[r2SCAN+rVV10] NaPH2Se2 in C2/m, monoclinic: energy of exfoliation = 16.4 meV Å⁻², exfoliation energy = 51 meV per atom, monolayer ionization energy = 5.86 eV, depth of the monolayer conduction band minimum below the vacuum level = 2.66 eV
[r2SCAN+rVV10 with HSE06 band edges] Ba3InSe4Br in I4/mcm, Se on Br's site: (3+/+) thermodynamic transition level above the valence band edge = 0.23 eV, (3+/+) thermodynamic transition level below the conduction band edge = 2.91 eV, (0/-) thermodynamic transition level above the valence band edge = 0.74 eV, (0/-) thermodynamic transition level below the conduction band edge = 2.41 eV
[r²SCAN] CuAl2-type iron distannide, (101) slab, terminated by Sn over Fe: isotropic surface stress f (tensile positive) = 1.4 N/m
[HSE] IGZO in P2/m, monoclinic, Ga–Li defect pair (Ga_Zn–Li_Zn), ordered alloy phase (remark: shallow levels aren't counted): q_max (most positive stable charge) = 1 e, lowest stable charge state q_min = 0 e
[r²SCAN] Ti2Ni in Fd-3m, cubic, (110) slab, terminated by Ti2Ni over Ti: E_vac − EF = 3.9 eV
[r2SCAN with HSE06 band edges] α-La2WO6, missing O atom (v_O), 2a (0, 0.01, 0.54), allowed μi giving the lowest defect ΔHf (remark: further charges may be stable): formation energy (EF = Eg/2) = -1.76 eV
[r2SCAN+rVV10] SnSe in Pnma: depth of the monolayer conduction band minimum below the vacuum level = 3.25 eV, layer height h from lowest to highest nucleus = 2.93 Å, repeat distance per layer in the bulk = 5.76 Å, shortest interatomic distance between layers = 3.48 Å
[r2SCAN with HSE06 band edges] HgZnS2 in Cm, monoclinic, Zn antisite on the Hg site (Zn_Hg), 2a (0, 0, 0), allowed μi giving the lowest defect ΔHf: formation energy (EF = Eg/2) = -0.03 eV
[r²SCAN] Pb2ZrTiO6 in P4mm, (110) surface, ending in Pb2O2 over ZrTiO4, from the bulk band edges: ionization energy = 5.1 eV
[r2SCAN+rVV10 with HSE06 band edges] chalcopyrite ZnSiSb2, Sb antisite on the Zn site (Sb_Zn) (remark: further charges may be stable): (2+/+) thermodynamic transition level above the valence band edge = 0.15 eV, (2+/+) thermodynamic transition level below the conduction band edge = 1.02 eV, (+/-) thermodynamic transition level above the valence band edge = 0.67 eV, (+/-) thermodynamic transition level below the conduction band edge = 0.51 eV, (-/3-) thermodynamic transition level above the valence band edge = 1.17 eV, (-/3-) thermodynamic transition level below the conduction band edge = 0.01 eV
[r²SCAN] t-hafnium oxide, (100) slab, terminated by HfO2 over HfO2: calculated electronic band gap of the surface = 4.28 eV
[DD-RSH-CAM] NaCl-type barium telluride, Sb substituting for Te (Sb_Te): (3+/+) thermodynamic transition level above the valence band edge = 0.43 eV, (3+/+) thermodynamic transition level below the conduction band edge = 2.33 eV, (+/0) thermodynamic transition level above the valence band edge = 0.47 eV, (+/0) thermodynamic transition level below the conduction band edge = 2.29 eV, (0/-) thermodynamic transition level above the valence band edge = 1.14 eV, (0/-) thermodynamic transition level below the conduction band edge = 1.61 eV